Interstitial Fe (Fe(i)) in 1T-HfS2 was studied in r²SCAN+rVV10 (remark: a lower state may be missing), where its μ_Fe in the PAW sphere at defect charge state q = +1 equals 3.08 Bohr magnetons and its μ_Fe in the PAW sphere at defect charge state q = 0 equals 2.54 Bohr magnetons.